Computed values

According to r²SCAN, Reuss's bound at 300 K, Mg₇Si₄O₁₄(OH)₂ in #5 has a compression modulus of 138 GPa. Experiment gives Mg1.75SiH0.5O4 (alloy, hydrous wadsleyite, Imma) a bulk modulus of 153 GPa (single crystal, 298 K, K0' fixed at 4, X-ray diffraction).